Simulation summary

Calculations on CH3CH(CH3)NCHCHNC(CH2)CH3* dissociation to CH3CH(CH3)NCHCHNC(CH)CH3* + H* on the CoAl(110) surface exposing both Al and Co with optB88-vdW//rev-vdW-DF2 (remark: not checked against measurements) yield a surface reaction energy ΔE, each adsorbate in its own cell of -0.26 eV.
With rev-vdW-DF2, we obtain for the reaction cyclo[C(CHCH3)CCHCHCH]* → cyclo[C(CCH3)CCHCHCH]* + H* on Ni/Si-terminated NiSi(111) (remark: not checked against measurements) a surface reaction energy ΔE, each adsorbate in its own cell of 0.19 eV.
Calculations on the reaction RhCl(CO)2* → Rh(CO)2* + Cl* on Rh(111) precovered with 9.9 O per nm² (1.01 nm² cell) with RPBE//rev-vdW-DF2 (remark: this method puts whole depositions too far uphill; the layer rearranges into a higher form than its reference, and a lower one may exist; the search may have missed a lower arrangement of the layer) yield a surface reaction energy ΔE, each adsorbate in its own cell of 0.42 eV.
With rev-vdW-DF2 on r2SCAN+rVV10 geometries, we obtain for the reaction Si-O + HCl → Si-Cl + H-O of one molecule with one Si-O bond in OH-containing amorphous SiO2 (OH/Si molar ratio 1/6, cell composition Si36O75H6) (scission of a representative 1.6 Å bond, with 4 O around the attacked silicon and 2 Si subtending 150° at the leaving oxygen) (remark: the same calculation in r2SCAN+rVV10 missed its lab check on reaction energies; the glass is a bond-switching model) an E(product) − E(empty glass) − E(free molecule) of 0.46 eV.
With r2SCAN+rVV10//rev-vdW-DF2, we obtain for the decomposition of surface-bound CH3CNHCH3 to surface-bound CH3CNHCH2 and hydrogen adatom on Ru(10-15) (remark: not checked against measurements) a surface reaction energy ΔE, each adsorbate in its own cell of -0.39 eV.
With RPBE//rev-vdW-DF2, we obtain for the reaction Ta(CH3NCH2)(N(CH3)2)* → Ta(N(CH3)2)* + CH3NCH2* on Si-terminated TaSi2(10-12) (remark: this method puts whole depositions too far uphill) a surface reaction energy ΔE, each adsorbate in its own cell of -0.12 eV.
Calculations on the ScCl3* + AlH2* → AlH2Cl* + ScCl2* step on the (111) surface of Al3Sc with mixed Al/Sc termination with RPBE//rev-vdW-DF2 (remark: this method puts whole depositions too far uphill) yield a surface reaction energy ΔE, each adsorbate in its own cell of 0.79 eV.
Calculations on the reaction Ru(cymene)(chd) → Ru(cymene)* + chd (with further changes of bonds; Ru(cymene)(chd) = (1,3-cyclohexadiene)(p-cymene)ruthenium) on amorphous SiO2 with 4.1 OH per nm² (1.45 nm² cell) with optB88-vdW//r2SCAN+rVV10 (remark: not checked against measurements; one patch of a glass that a learned potential made; the slab has a lower form) yield a reaction energy between isolated reactants and isolated products, surface annealed of 0.47 eV.
Calculations on Mo(CH2CHCHCH2)(CH2CHCCH2)* → Mo(CH2CHCHCH2)* + CH2CHCCH2* on Mo(110) with RPBE//rev-vdW-DF2 (remark: this method puts whole depositions too far uphill) yield a surface reaction energy ΔE, each adsorbate in its own cell of -0.48 eV.
With optB88-vdW//r2SCAN+rVV10, we obtain for the reaction Hf(NEtMe)4 → Hf(NEtMe)3* + NEtMe* (Hf(NEtMe)4 = tetrakis(ethylmethylamido)hafnium) on clean Pt(111) surface (cell footprint 1.07 nm²) (remark: not checked against measurements; its electronic state is in doubt) a reaction energy before product desorption, relative to the separated reactants of -3.48 eV.
With RPBE//rev-vdW-DF2, we obtain for the reaction CH3CNCH* → CH2CNCH* + H* on Al/Ir-terminated IrAl(110) (remark: not checked against measurements) a surface reaction energy ΔE, each adsorbate in its own cell of 0.44 eV.
With HSE06-D3(BJ)//r2SCAN+rVV10, we obtain for the reaction [C4H9S]* + MoCl5 → Cl* + [C4H9S]MoCl4 at a full inhibitor layer of butanethiol (bound by BuSH + OH* → C4H9S* + H2O; 2.7 per nm²) on non-crystalline TiO2 with 4.1 surface OH groups per square nanometer (cell footprint 1.46 nm²) (remark: not checked against measurements; one patch of a glass that a learned potential made; the separated products may be too high) a reaction energy to the fully separated products, referenced to the separated reactants of -0.46 eV.
With HSE06-D3(BJ)//r2SCAN+rVV10, we obtain for the reaction PCl3 → PCl2* + Cl* (opening one of the surface's Si-Ge bonds) on H/Si0.5Ge0.5(100)-(2×1) (two H per dimer, one on each atom) (cell footprint 1.22 nm²) (remark: not checked against measurements; one random arrangement of the alloy) a reaction energy to the adsorbed products relative to the separated reactants (annealed surface) of -1.14 eV.
With HSE06-D3(BJ)//r2SCAN+rVV10 with a CCSD(T) cluster correction, we obtain for the reaction CH3* + H* → CH2* + H2(g) (elimination from an adsorbed fragment; the group's H leaves with the other site's H, and its C atom bonds to that site) at two neighbouring top atoms (Si-CH3 and Si-H) on otherwise H-terminated 4H-SiC(0001) (calculated in a cell of 0.98 square nanometers) (remark: not checked against measurements) a reaction energy to the separated products of 2.75 eV, a reaction energy (to the adsorbed products, before desorption) of 2.70 eV and a ΔE for desorption of the volatile product of 0.06 eV.
With rev-vdW-DF2//r2SCAN+rVV10, we obtain for the reaction Hf(NEtMe)4 → HfC12H32N4* (in which the surface's N-Si bond parts; Hf(NEtMe)4 = tetrakis(ethylmethylamido)hafnium) on amorphous Si3N4 with 4.3 NH2 and 4.3 NH per nm² (2.33 nm² cell) (remark: not checked against measurements; its edge-sharing tetrahedra may be unusually reactive; one patch of a glass that a learned potential made; other bonds change too; the slab has a lower form) a reaction energy to the adsorbed products relative to the separated reactants (annealed surface) of -1.85 eV.
Calculations on the reaction Rh(C2H4)(Cp)* → Rh(C2H4)* + (Cp)* on Al/Rh-terminated RhAl(110) with RPBE//rev-vdW-DF2 (remark: this method puts whole depositions too far uphill) yield a surface reaction energy ΔE, each adsorbate in its own cell of -0.19 eV.